First-principles data

* Si-O bond breaking by aqueous HF/H3PO4 etchant in the Si(CH3)3-OSiH3 cluster model of low-k carbon-doped oxide, direct reaction with 1 M pre-associated etchant without forming an adduct, 3 extra explicit solvent waters: PBE0-D3(BJ)/SMD//B3LYP-D4 (remark: this method missed its lab check; the change with temperature is unreliable) common logarithm of the transition-state theory (TST) rate per bond per second with 1 molar pre-associated etchant at 80 °C -3.6, common logarithm of the transition-state theory (TST) rate per bond per second with 1 molar pre-associated etchant at 160 °C -2.5
* a free-standing (-111) film of 6 cation layers cut from monoclinic (P21/c) Hf0.5Zr0.5O2, Hf and Zr in alternate planes, 2×1 cell, bare: r2SCAN+rVV10 (remark: not checked against measurements) surface energy per unit area (mean of both faces) 1.43 J m⁻², ΔE vs. bulk monoclinic (P21/c) 326.8 meV per cation, magnitude of the vacuum potential step across the slab 0.01 eV
* hydroxylated monoclinic HfO2(-111), with 2.3 terminal OH and 2.3 bridging OH per nm², reaction O-H* + Si(nPr)Cl3 → O-Si(nPr)Cl2* + HCl (first ligand exchange), 1.31 nm² cell: RPBE//r2SCAN+rVV10 (remark: not checked against measurements; that state lies past the path's highest saddle) ΔE_ads before reaction (negative if bound) 0.26 eV
* amorphous InGaZnO4 with 6.9 OH per nm², reaction O-H* + HfCl4 → O-HfCl3* + HCl at a full inhibitor layer of (dimethylamino)trimethylsilane (bound by SiMe3(NMe2) + H* → SiC3H9* + C2H7N; 3.4 per nm²), less one molecule per cell,, 1.16 nm² cell: HSE06-D3(BJ)//r2SCAN+rVV10 (remark: not checked against measurements; one patch of a glass that a learned potential made; the slab has a lower form) net reaction energy with reactants and products at infinite separation -0.43 eV
* hydrogenated amorphous carbon (a-C:H) with 36% H (modelled as C96H54), one CO2 molecule, at one cell's bottleneck, centred 1.79 Å from the nearest atom of the undisturbed glass, closest contact O to H 1.90 Å, at the transition state: r2SCAN+rVV10 (remark: the glass is a bond-switching model; for the intact gas, which may also react with the glass) 7th highest harmonic frequency from the guest-only partial Hessian 180 cm^-1, 8th highest harmonic frequency from the guest-only partial Hessian 140 cm^-1
* bare GaN(10-10), etch step CH3F(g) → CH3 (on 1 N) + F (on 1 Ga) (CH3F breaking its C-F bond), 0.99 nm² cell: transition-state theory on r2SCAN+rVV10 (remark: not checked against measurements) log₁₀[r(1 Torr, 250 °C)/s⁻¹] for reaction from the gas phase (r per free site) -3.0, log₁₀[r(1 Torr, 600 °C)/s⁻¹] for reaction from the gas phase (r per free site) -0.5, log₁₀[k(25 °C)/s⁻¹] for reaction from the adsorbed complex -7.9, log₁₀[k(250 °C)/s⁻¹] for reaction from the adsorbed complex 0.9, log₁₀[k(600 °C)/s⁻¹] for reaction from the adsorbed complex 5.6
* AlN (aluminum nitride), (C_N–V_N) defect complex, charge +1, spin 1/2, about Cs symmetry, nucleus: N with 4 Al at 1.89 to 1.92 Å, 3.7 Å from the atom with the most spin: r2SCAN on HSE06 geometries ¹⁴N nuclear quadrupole coupling constant 0.64 MHz, site spin magnetisation (Voronoi-cell integration) 0.035 electrons
* SiCl(CH3)3 + Al(CH3)3 → Si(CH3)4 + Al(CH3)2Cl (gas-phase ligand exchange): PW6B95-D3(BJ)//ωB97X-D3(BJ) (remark: not checked against measurements) heat of reaction ΔH at 298 K -59.9 kJ/mol
* cyclo[CH(SiCl2)CHCHCHCH](ads) → C5H5(ads) + SiCl2(ads) over Si-terminated Mo3Si (110): rev-vdW-DF2 (remark: the barrier may be far too high, as the path may not begin at the reactant's lowest pose) length of the breaking Si-C bond in the transition state 3.10 Å, rigid-slab imaginary frequency at the first-order saddle point, given as a positive number 36 cm^-1, Q_ads^TS (Bader, net) -0.65 e, ZPVE correction to the forward barrier height 0.01 eV
* Zn and Nb co-doped wurtzite GaN (25% and 12.5% of cation sites, respectively), fully relaxed, single Ga30Zn12Nb6N48 SQS: r2SCAN+rVV10 (remark: not checked against measurements) a-axis lattice constant 3.233 Å, c-axis lattice constant 5.217 Å
* Mg and Ti co-doped wurtzite AlN (8.33% and 8.33% of cation sites, respectively), (0001) layer biaxially strained by -2%, one quasi-random Al40Mg4Ti4N48 structure, one polar domain: r2SCAN+rVV10 (remark: not checked against measurements) piezoelectric coefficient e33 1.38 C/m2, piezoelectric coefficient e31 -0.71 C/m2, piezoelectric coefficient e15 -0.41 C/m2, e31,eff of a substrate-clamped thin film -1.15 C/m2
* 4H-SiC, Tc_Si, quasi-cubic Si site, spin moment 2 μB in charge state +1 and 1 μB in charge state 0: HISS (remark: such values missed their lab check) structural relaxation energy of the q = +1 state from the atomic positions of the q = 0 state 0.28 eV, SHR in charge state +1, from the geometry of charge state 0 4.0, accepting-mode phonon energy ħΩ for charge state +1, along the +1/0 configuration coordinate 58 meV, structural relaxation energy of the q = 0 state from the atomic positions of the q = +1 state 0.27 eV, SHR in charge state 0, from the geometry of charge state +1 4.0, accepting-mode phonon energy ħΩ for charge state 0, along the +1/0 configuration coordinate 58 meV
* A15 Nb3Sb, r2SCAN-optimized geometry: HSE06 + Boltzmann transport with a constant mean free path (remark: the same calculation in r2SCAN missed its lab check; the mean Hall coefficient's sign depends on the scattering that is assumed) 295 K ordinary Hall coeff. (low field, − for electrons, + for holes) 6.69 ×10⁻¹⁰ m³/C
* gaseous PtF2, name: platinum difluoride: ωB97X-D3(BJ) center-to-ligand Pt-F separation 1.836 Å, ∠F–Pt–F 180 °
* amorphous Ta2O5 with 4.7×10¹⁴ OH/cm², reaction Ru(tmm)(CO)3 → Ru(tmm)(CO)2* + CO (Ru(tmm)(CO)3 = tricarbonyl(trimethylenemethane)ruthenium) at a full inhibitor layer of trimethoxy(propyl)silane (bound by Si(nPr)(OMe)3 + H* → SiC5H13O2* + CH4O; 1.6 per nm²), less one molecule per cell,, surface cell area 1.27 nm², p = 10 Pa: transition-state theory on ωB97M-V//r2SCAN+rVV10 (remark: not checked against measurements; an unconfirmed saddle; one patch of a glass that a learned potential made; the slab has a lower form; with estimated vibrations) log₁₀ of the net reaction rate per surface site (s⁻¹) at 150 °C, side reactions ignored -10.7, log₁₀ of the net reaction rate per surface site (s⁻¹) at 250 °C, side reactions ignored -8.8, log₁₀ of the net reaction rate per surface site (s⁻¹) at 350 °C, side reactions ignored -7.5
* reaction Ni(PF3)4(g) + 3/2 AlH(CH3)2(g) → NiAl(s) + 1/2 Al(CH3)3(g) + 4 PF3(g) + 3/2 CH4(g): CCSD(T) with measured sublimation enthalpies and rev-vdW-DF2's formation energy of the solid ΔH_298K for the reaction -0.98 eV